First-principles data

We ran PET-OMat-S (machine-learned potential) on tetragonal lead cadmium tin sulfide (Pb₂CdSnS₄) (space group P4mm) (+1.5% isotropic strain within the (001) plane) and found that its E_strain is 4.218 meV per atom and its direction-averaged in-plane stress σ_ip (positive for tension) is 1.718 GPa. When orthorhombic ordered Zr₀.₅Ti₂.₅S₄ (space group Cmmm) (-3% uniaxial deformation along [001]) is calculated with MACE-MPA-0 (machine-learned potential), the E_strain is 5.029 meV per atom and the uniaxial tensile stress (negative in compression) is -3.289 GPa. We ran GGA-PBEsol on Pb5SO8 (space group P21/c) (+2% biaxial strain in the (001) plane) and found that its E_strain is 2.238 meV per atom and its direction-averaged in-plane stress σ_ip (positive for tension) is 0.946 GPa. When CF5NS2 (space group P-1) (+1% biaxial strain in the (100) plane) is calculated with rev-vdW-DF2, the E_strain is 0.092 meV per atom and the direction-averaged in-plane stress σ_ip (positive for tension) is 0.152 GPa. When monoclinic ordered Cu₂ZnSi₀.₅Ge₀.₅Se₃Te (space group Pm) (+5.4% shear, axes [010] and [100]) is calculated with PET-MAD-S 1.6 (machine-learned potential), the E_strain is 6.533 meV per atom and the τ_shear is 1.708 GPa. When orthorhombic intermetallic W₂MoCo₃ (space group Pmm2) (+1.2% isotropic strain within the (010) plane) is calculated with PET-OMat-S (machine-learned potential), the E_strain is 2.208 meV per atom and the direction-averaged in-plane stress σ_ip (positive for tension) is 1.967 GPa. When hexagonal intermetallic Fe₃Ir (space group P6₃/mmc) (+3% isotropic strain within the (0001) plane) is calculated with r²SCAN (remark: doubtful), the E_strain is 38.74 meV per atom. When Mo3Te4 (space group R-3) (-1.6% biaxial strain in the (11-20) plane) is calculated with r²SCAN, the E_strain is 2.327 meV per atom and the direction-averaged in-plane stress σ_ip (positive for tension) is -0.954 GPa.